Task: estimate the r²SCAN + spin-orbit coupling result for YCsP4O12 (No. 14).
Answer: valence-band spin-splitting energy 0.00 meV, linear-in-k valence-band spin-splitting parameter 0.00 eV Å, SOC-induced conduction-band spin splitting 0.00 meV and conduction-band spin-splitting constant α 0.00 eV Å

Task: estimate the r²SCAN + spin-orbit coupling result for HfCu2S3 (No. 11).
Answer: valence-band spin-splitting energy 0.00 meV, linear-in-k valence-band spin-splitting parameter 0.00 eV Å, SOC-induced conduction-band spin splitting 0.00 meV and conduction-band spin-splitting constant α 0.00 eV Å

Q: What does r²SCAN + spin-orbit coupling give for ZnCaBaF6 (No. 74)?
A: The valence-band spin-splitting energy is 0.00 meV, the linear-in-k valence-band spin-splitting parameter is 0.00 eV Å, the SOC-induced conduction-band spin splitting is 0.00 meV and the conduction-band spin-splitting constant α is 0.00 eV Å.

Q: What does r²SCAN + spin-orbit coupling give for PbPtP2O8 (No. 12)?
A: The valence-band spin-splitting energy is 0.00 meV, the linear-in-k valence-band spin-splitting parameter is 0.00 eV Å, the SOC-induced conduction-band spin splitting is 0.00 meV and the conduction-band spin-splitting constant α is 0.00 eV Å.

Q: What does r²SCAN + spin-orbit coupling give for Y2OSe2 (Pnma)?
A: The valence-band spin-splitting energy is 0.00 meV, the linear-in-k valence-band spin-splitting parameter is 0.00 eV Å, the SOC-induced conduction-band spin splitting is 0.00 meV and the conduction-band spin-splitting constant α is 0.00 eV Å.

Q: What does r²SCAN + spin-orbit coupling give for K2Se2S (No. 36)?
A: The valence-band spin-splitting energy is 0.00 meV, the linear-in-k valence-band spin-splitting parameter is 0.06 eV Å, the SOC-induced conduction-band spin splitting is 0.00 meV and the conduction-band spin-splitting constant α is 0.24 eV Å.

Task: estimate the r²SCAN + spin-orbit coupling result for FeWSi (No. 216).
Answer: valence-band spin-splitting energy 13 meV, linear-in-k valence-band spin-splitting parameter 0.23 eV Å, SOC-induced conduction-band spin splitting 0.00 meV and conduction-band spin-splitting constant α 0.26 eV Å

Q: What does r²SCAN + spin-orbit coupling give for CaTlCsCl6 (No. 149)?
A: The valence-band spin-splitting energy is 12 meV, the linear-in-k valence-band spin-splitting parameter is 0.07 eV Å and the SOC-induced conduction-band spin splitting is 0.00 meV.

Q: What does r²SCAN + spin-orbit coupling give for NaCsS (No. 129)?
A: The valence-band spin-splitting energy is 0.00 meV, the linear-in-k valence-band spin-splitting parameter is 0.00 eV Å, the SOC-induced conduction-band spin splitting is 0.00 meV and the conduction-band spin-splitting constant α is 0.00 eV Å.

Q: What does r²SCAN + spin-orbit coupling give for GaPO4 (P21)?
A: The valence-band spin-splitting energy is 4 meV and the SOC-induced conduction-band spin splitting is 0.00 meV.

Q: What does r²SCAN + spin-orbit coupling give for C12H5N5O2S6 (No. 2)?
A: The valence-band spin-splitting energy is 0.00 meV, the linear-in-k valence-band spin-splitting parameter is 0.00 eV Å, the SOC-induced conduction-band spin splitting is 0.00 meV and the conduction-band spin-splitting constant α is 0.00 eV Å.

Task: estimate the r²SCAN + spin-orbit coupling result for CaTl2O2 (No. 166).
Answer: valence-band spin-splitting energy 0.00 meV, linear-in-k valence-band spin-splitting parameter 0.00 eV Å, SOC-induced conduction-band spin splitting 0.00 meV and conduction-band spin-splitting constant α 0.00 eV Å